Ge (germanium) in Cmcm
functional: DFT (PBEsol)
energy relative to the diamond structure: 88.78 meV/atom

R8 Si in R-3
functional: WC
remark: doubtful: it includes the strain energy of another functional's geometry
energy relative to the diamond structure: 121.9 meV/atom